{"compound": "AlFe2Ge", "space_group": "#221", "method": "r²SCAN", "absorption cross section per unit volume of a small sphere in water from 400 to 700 nm [μm²/μm³]": 17, "absorption cross section per unit volume of a small sphere in water from 700 to 1350 nm [μm²/μm³]": 5.3}
{"compound": "Nb2CoPd", "space_group": "P4/mmm", "method": "r²SCAN", "absorption cross section per unit volume of a small sphere in water from 400 to 700 nm [μm²/μm³]": 13, "absorption cross section per unit volume of a small sphere in water from 700 to 1350 nm [μm²/μm³]": 3.4}